Compound	Space group	Theory	Remark	Energy of mixing from TiMo3N4 and TiMo3C4 in the P-6m2 structure [meV/atom]
TiMo3CN3	P3m1	AM05	doubtful: it includes the strain energy of another functional's geometry	40.14
TiMo₃C₂N₂	P3m1	DFT (r2SCAN)	doubtful: it includes the strain energy of another functional's geometry	-52.01